Computed values

[r²SCAN] monoclinic Sn3Cu [No. 12]: DOS near EF (about ±0.2 eV) = 0.403 states/eV per atom
[GGA-PBE] tetragonal TiZrHf2O8 [No. 111], uniaxially strained by +1.5% along [100]: computed lowest direct bandgap = 3.478 eV
[MACE-MPA-0 (machine-learned potential)] monoclinic copper(II) fluoride, uniaxially strained by -4.5% along [001] (remark: not the ground state): total energy per atom referenced to zero strain = 6.378 meV atom⁻¹, uniaxial stress σ (positive in tension) = -3.686 GPa
[MACE-MPA-0 (machine-learned potential)] hexagonal MgCu6O4 [No. 186]: lowest zone-centre optic mode frequency (negative when imaginary) = -107.9 cm^-1